DFT results

When Ru(EtCp)2 adsorbed on bare GaAs(110) (undissociated, 0.74 molecules/nm²) is calculated with r2SCAN+rVV10 (remark: this method missed its lab check), the adsorption energy (negative if bound) is -0.87 eV.
We ran RPBE//rev-vdW-DF2 on the reaction AlCl3* → AlCl2* + Cl* on Al/Rh-terminated RhAl(110) precovered with 15.8 Rh per nm² (1.01 nm² cell) (remark: an adsorbed state may be short-lived) and found that its barrier height from the adsorbed reactant to the transition state is 0.09 eV.
When an O atom (of a hydroxyl; neighbours Ga at 1.95 Å (which has 4 O), Ga at 1.99 Å (5 O); H at 0.977 Å; 0.98 Å from the defect) at interstitial H (charge +1; as a hydroxyl; nearest metals Ga at 2.5 Å, Ga at 2.5 Å, Zn at 2.6 Å, Zn at 2.9 Å and Ga at 3.1 Å) in amorphous Ga-Zn oxide (Ga:Zn = 5:1) (1 eV broadening, energy scale calibrated to ZnO's measured peak) is calculated with LAK with a full core hole on r2SCAN geometries (remark: such values missed their lab check; a learned potential made the glass), the oxygen K-edge XAS onset (0.25 Mb cross-section threshold) is 533.98 eV, the spectral centroid Ec of the oxygen K-edge absorption in the range 528 to 548 eV is 539.27 eV, the energy of the 1st of 2 peaks in the oxygen K-edge X-ray absorption spectrum is 535.8 eV and the O K-edge XAS peak position (peak 2 of 2) is 539.0 eV.
When aluminum-site gold in AlN (charge state 0, 2 unpaired spins) is calculated with DFT (PBEsol) (remark: its small supercell probably lowers the symmetry; rough, as its electronic state depends on the k-points; sensitive to a small gap between the defect's levels), the Au–N bond-stretching force constant (2 nearest N neighbours) is 6.7 eV/Å², the k_stretch(Au–N) for the 3rd nearest N is 5.4 eV/Å² and the k_stretch(Au–N) for the 4th nearest N is 4.9 eV/Å².
When Sn on Hf's site next to Ta on Hf's site in monoclinic HfO2 (P21/c) (net spin 1 μB at charge -2 and 2 μB at charge -3) is calculated with DD-r2SCAN (remark: the pair isn't bound at some charges), the (3-/2-) level relative to the valence band maximum is 5.99 eV and the (3-/2-) level's depth below the conduction band minimum is 0.59 eV.
We ran ωB97M-V//ωB97X-D3(BJ) on the gas-phase protolysis Mo((CH3)3CN)2Cl2 + HI → Mo((CH3)3CN)2ClI + HCl and found that its ratio of the Eckart tunneling-corrected to the uncorrected rate constant for the highest TS at 100 °C is 1.2, its ratio of the Eckart tunneling-corrected to the uncorrected rate constant for the highest TS at 200 °C is 1.1, its ratio of the Eckart tunneling-corrected to the uncorrected rate constant for the highest TS at 300 °C is 1.1 and its ratio of the Eckart tunneling-corrected to the uncorrected rate constant for the highest TS at 400 °C is 1.
We ran DFT (r2SCAN) on an O atom (bonded to 2 In and 1 Ga; 3.84 Å from the defect) at an O vacancy (charge +2; the missing O was bonded to 2 In and 1 Ga; nearest metals Ga at 2.3 Å, In at 2.5 Å, In at 2.6 Å, Zn at 2.9 Å and In at 3.1 Å) in amorphous In-Ga-Zn-O (In:Ga:Zn = 3:2:1) (remark: such values missed their lab check; a learned potential made the glass) and found that its ¹⁷O C_Q is 4.81 MHz and its electric-field-gradient (EFG) asymmetry η is 0.14.
When an O vacancy in amorphous SnO2 (Fermi level at the conduction band minimum, against ½O2) is calculated with HSE06 (relaxed in HSE06) (remark: a learned potential made the glass; not checked against measurements), the site-to-site variation (standard deviation) of ΔHf for the defect with charge +2 is 0.56 eV.
When Zn segregant at the coincidence interface between Cu(111) and β-Si₃N₄(0001) (areal solute density 1/0.50 nm⁻², commensurate 9:1 surface cells, θ = 0°, ε(Si₃N₄) = -0.3%, -0.3%) is calculated with RPBE (remark: the same calculation in r2SCAN missed its lab check; an idealized interface, with no sites tried inside the Si3N4; the fracture surfaces are metastable; the conductor would break within itself first; holds only for this coverage, as the guest rebuilds the face; includes a transfer of charge that parted faces wouldn't have), the ΔW_sep per solute atom (Rice-Wang), solute on the Si₃N₄ fracture surface, negative for embrittlement is -0.50 eV.
When zinc-site silicon complexed with zinc-site copper in ZnO (charge +2, spin 1/2, about C1 symmetry, nucleus: O with 1 Cu at 1.88 Å and 3 Zn at 1.98 to 2.00 Å, 1.88 Å from the atom with the most spin) is calculated with hybrid DFT (HSE06), the smallest-magnitude principal value of the ¹⁷O hyperfine tensor is -1.36 MHz, the ¹⁷O A-tensor eigenvalue of intermediate magnitude is -1.97 MHz, the largest-magnitude principal value of the ¹⁷O hyperfine tensor is -35.1 MHz and the A_iso^core(¹⁷O) is 8.69 MHz.
We ran r2SCAN on HSE06 geometries on gallium-site magnesium complexed with gallium-site magnesium in beta-Ga₂O₃ (No. 12) (charge +1, spin 3/2, on the Ga site with 6 O at a mean 2.00 Å and the Ga site with 6 O at a mean 2.00 Å, about C1 symmetry, nucleus: O with 3 Ga at 1.89 to 2.01 Å, 4.05 Å from the atom with the most spin) (remark: in a test radical the isotropic part was over 25% off the all-electron value) and found that its isotropic ¹⁷O HFCC is -20.9 MHz and its axial component of the ¹⁷O hyperfine tensor, (A∥ − A_iso)/2 is -16.1 MHz.
We ran DFT (LDA) on perovskite BaZrO3 with 1 Zn for Ba in 8 formula units (stress-free, space group P1, pseudocubic axes a ≤ b ≤ c, single domain at 0 K and fixed strain) (remark: the same calculation in r2SCAN+rVV10 missed its lab check; the cell is polar, so this may be a frozen ferroelectric's response) and found that its mean zero-frequency dielectric permittivity ε(0) is 34.6, its static relative permittivity along the a axis is 35.2, its static dielectric tensor component εbb is 35.3 and its static dielectric constant along c is 33.2.
We ran PBEsol ΔSCF on r2SCAN+rVV10 geometries on a Cl atom (bonded to Ti of the surface) of reacted PCl3 (split into Cl2P (on Ti) and Cl (on Ti)) on clean (100) surface of TiN (surface coverage 0.86 nm⁻²) (remark: its lab check passed, but had no case like this; other products may be lower) and found that its BE(Cl 2p3/2) relative to the Fermi edge with single-line experimental calibration is 198.00 eV.
We ran DFT (r2SCAN) on oxygen interstitial close to the amorphous Hf₀.₅Zr₀.₅O₂/amorphous SiO₂ interface (z = 5.8 Å into a-Hf₀.₅Zr₀.₅O₂ (z = 0 at interface 2), nearest bonded atoms 2 O at q = +2, 1 Hf and 2 Zr at q = -2) (remark: one site in one model; its depth differs with its charge; the same calculation in HSE06 missed its lab check) and found that its effective correlation energy U (negative for negative-U behavior), charge state +1 is -0.26 eV and its effective correlation energy U (negative for negative-U behavior), charge state 0 is 1.16 eV.
We ran HSE06 on r2SCAN geometries on an O atom (bonded to 3 In; 3.95 Å from the defect) at interstitial H (charge -1; as H on metal; nearest metals In at 1.9 Å, In at 2.0 Å, Zn at 2.5 Å, In at 3.0 Å and In at 3.6 Å) in amorphous In-Ga-Zn-O (In:Ga:Zn = 10:1:1) (remark: such values missed their lab check; a learned potential made the glass; usually not the lowest form at this charge) and found that its ¹⁷O C_Q is 5.20 MHz.
We ran RPBE on a single adatom of W on Mo(110) with one quarter of its top-layer sites taken by Zn (remark: the same calculation in r2SCAN+rVV10 missed its lab check on metal adatoms; the added element's arrangement is assumed) and found that its adatom binding energy relative to the free atom (negative = bound) is -5.989 eV.
We ran LAK on r2SCAN geometries on a Ga atom (bonded to 4 O at 1.81 to 1.87 Å) in amorphous In-Ga-Zn-O (In:Ga:Zn = 1:1:4) (non-defective cell, melt-quench realization 5) (remark: such values missed their lab check; a learned potential made the glass) and found that its gallium-71 quadrupolar coupling C_Q is 17.1 MHz.
We ran ωB97M-V/SMD//B3LYP-D4 on aqueous-phase Si–C scission by NH₂O⁻ in the Si(OH)F₂-CH₂SiH₃ cluster model of SiC or SiCO (microsolvated by 3 extra waters, 1 mol/L etchant, associative route) (remark: this method missed its lab check) and found that its activation free energy at 25 °C (largest rise from the reactants or any earlier minimum, on or off the pathway) is 118.4 kJ/mol, its log10 of the reaction rate per bond in 1/s from the Eyring equation at 25 °C with 1 M etchant is -8.0 and its base-10 logarithm of the second-order rate constant per bond in L/(mol·s) from the Eyring equation at 25 °C and infinite dilution is 0.1.
We ran rev-vdW-DF2 on Ni(Me-amd)2 adsorbed on Ni/Si-terminated NiSi(111) precovered with 5.2 Cl per nm² (1.54 nm² cell, Me-amd: N,N'-dimethylacetamidinate) (remark: this method missed its lab check on clean surfaces; the layer rearranges into a higher form than its reference, and a lower one may exist; the search may have missed a lower arrangement of the layer) and found that its adsorption energy E_ads (negative = bound) is -3.91 eV and its E_ads − E_ads(clean surface), positive if weaker is 0.97 eV.
We ran DFT (r2SCAN) on a Zn atom (bonded to 4 O; 2.08 Å from the defect) at an O vacancy with one H 3.8 Å away (charge -1; as H on metal; the missing O was bonded to 2 Ga and 1 Zn; the metals nearest to the vacant site are Zn at 1.7 Å, Ga at 1.8 Å, Zn at 2.1 Å, Zn at 2.4 Å and Zn at 2.8 Å) in amorphous gallium zinc oxide with an atomic Ga:Zn ratio of 1:2 (remark: not checked against measurements; a learned potential made the glass; metals trap two of the electrons, and in HSE06 such forms are almost never as stable as charge +1; without the cell's charged background, about 0.2 eV higher per unit of positive charge; with the core hole its sign may differ) and found that its Zn 1s BE shift (initial state only) vs. mean Zn BE of the defect-free film is -0.01 eV and its defect-induced initial-state shift in the Zn 1s binding energy of the same atom is 0.05 eV.
We ran RPBE//rev-vdW-DF2 on the elementary step (CH₃)₂NNH₂* → N(CH₃)₂* + NH₂* over Ru(0001) in the presence of 5.9 preadsorbed CH₃ species per nm² (in-plane cell area 1.02 nm²) and found that its transition-state destabilization relative to the clean surface, both energies referenced to the gas (positive = less stable) is 1.23 eV.
We ran PBE0-D3(BJ)/SMD//B3LYP-D4 on the aqueous In–P oxidation reaction between H₂O₂ and the In(OH)₂(H₂O)–PH₂ molecular cluster model of InP (with 6 extra water molecules treated explicitly, 1 mol L⁻¹ etchant, oxidation via a multistep mechanism) (remark: this method missed its lab check; the change with temperature is unreliable; the metal has fewer neighbors than in many solids, so may react far more easily than its film; the metal may hold too few waters; ωB97M-V's barriers on metals are below measured ones) and found that its log10 of the reaction rate per bond in 1/s from the Eyring equation at 80 °C with 1 M etchant is -3.5.
We ran DD-PBE0 on HSE06 geometries on substitutional copper in Ge (at the measured lattice, charge -1, spin 1, about C3v symmetry, nucleus: Ge with 4 Ge at 2.45 to 2.46 Å, 6.15 Å from the atom with the most spin, mean of 6 alike) (remark: the ground state is unsure; probably depends on the cell's size; sensitive to the k-mesh; the isotropic part lacks core polarization) and found that its isotropic ⁷³Ge hyperfine constant is -2.30 MHz and its anisotropic ⁷³Ge hyperfine coupling constant b (A∥ = a + 2b) is -0.96 MHz.
We ran DFT (PBEsol) on vacancy-compensated P21/c ZrO₂ with 12.5 cation% Al and 3.12% of the O sites empty (dopants filling adjacent cation layers in sequence, layer normal along c of the polar phase) (Zr₂₈Al₄O₆₂ supercell, cell shape and volume relaxed to zero stress) (remark: not checked against measurements; the monoclinic phase is strongly distorted) and found that its calculated band gap (counting any defect levels) is 3.77 eV.
When CH₃C(O)₂CHC(O)O(a) → CH₃C(O)₂CC(O)O(a) + H(a) on the Rh(100) facet is calculated with RPBE//rev-vdW-DF2, the barrier height from the adsorbed reactant to the transition state is 0.91 eV.
When the aqueous conversion of [Mg(C6H4O2)(OH)(H2O)2]⁻ (trigonal bipyramidal, singlet, ligand bound by 2 phenolic O) to [Mg(C6H4O2)(OH)(H2O)]⁻ (tetrahedral, singlet, ligand bound by 2 phenolic O) (balanced by liquid water; ligand, in any protonation state: catecholate) is calculated with PBE0-D3(BJ)/SMD//B3LYP-D4 with no outer waters (remark: not checked against measurements), the standard Gibbs free energy change at 25 °C is 1.5 kJ/mol.
We ran r2SCAN ΔSCF on r2SCAN+rVV10 geometries on a surface N atom (bonded to 4 Ta, and to C of the adsorbate; 0.3 Å above the adsorbate-free surface's top heavy atom) beside intact adsorbed EtCOOH on bare cubic TaN(100), distorted (coverage 0.65 per nm²) (remark: its lab check passed, but had no case like this; the thin slab distorts; the surface is metastable, as it has a lower form; the slab is probably too thin, so it may be 0.4 eV off; at best metastable, as a reacted form is lower) and found that its BE(N 1s) relative to the Fermi edge with single-line experimental calibration is 398.52 eV, its N 1s binding energy shift relative to the substrate peak is 0.09 eV, its initial-state N 1s chemical shift referenced to the substrate signal is -0.31 eV and its final-state contribution to the N 1s core-level shift relative to the substrate peak is 0.40 eV.
When a Zn atom (neighbours O at 1.94, 1.95, 1.99 and 2.00 Å; nearest metal Zn at 2.78 Å; 6.76 Å from the defect) at an O vacancy holding one H (charge 0; as H on metal; the missing O was bonded to 2 In and 2 Zn; nearest metals Zn at 1.8 Å, Zn at 2.1 Å, In at 2.5 Å, In at 2.8 Å and In at 3.1 Å) in amorphous indium zinc oxide with an atomic In:Zn ratio of 2:1 is calculated with DFT (r2SCAN) (remark: a learned potential made the glass; it may ionize in a larger cell; this form is never the stable one in HSE06), the l = 0 component of the spin population in the atom's PAW augmentation sphere is 0.005 electrons, the spin-up minus spin-down p occupancy of the atom's PAW sphere is 0.005 electrons and the on-site d spin population (PAW sphere) is 0.003 electrons.
We ran r2SCAN on HSE06 geometries on aluminum-site zirconium complexed with aluminum-site hafnium in corundum (Al₂O₃) (charge -1, spin 1/2, about C1 symmetry, nucleus: Hf with 6 O at 2.06 to 2.21 Å, part of the defect, 2.56 Å from the atom with the most spin) and found that its spin density integrated over the atom's Voronoi cell is 0.272 electrons.
When TiN(001)/a-HfO₂/TiN(001) stack with an interstitial B (at interface 1, 1.3 Å away from the last atomic plane of the electrode, 8.6×10¹³ cm⁻²) is calculated with hybrid DFT (HSE06) (remark: one site in one model), the Bader electron transfer from the defect to the electrode is 0.73 and the Bader effective charge of the B atom (negative = electrons gained) is 1.00 e.
When a Ga atom (bonded to 4 O; 3.92 Å from the defect) at interstitial H (charge -1; as H on metal; nearest metals Ga at 1.7 Å, Ga at 1.8 Å, Ga at 2.7 Å, Ga at 3.2 Å and Ga at 3.2 Å) in amorphous indium gallium oxide with an atomic In:Ga ratio of 1:5 is calculated with DFT (r2SCAN) (remark: such values missed their lab check; a learned potential made the glass; usually not the lowest form at this charge), the gallium-71 quadrupolar coupling C_Q is -19.1 MHz and the electric-field-gradient (EFG) asymmetry η is 0.46.
We ran r2SCAN with HSE06 band edges on tantalum-site scandium in orthorhombic Ta₃N₅ (substitutional on Wyckoff site 4c, surrounded by 6 nitrogen atoms at a mean 2.08 Å, atoms taken from and returned to the pure elements) (remark: a lower state may be missing; not checked against measurements) and found that its formation energy with the Fermi level at midgap is 0.39 eV and its equilibrium charge state for a mid-gap Fermi level is -2 e.